Simulation summary

compound; method; remark; hopping barrier along the step's foot [eV]
a single Mo adatom at a B step (with a triangular microfacet) of Al(111); RPBE; "the same calculation in r2SCAN+rVV10 missed its lab check on barriers; the adatom is metastable, as it's lower once it enters or rearranges the surface; it may sink or react before it hops; functionals disagree on its spin"; 0.225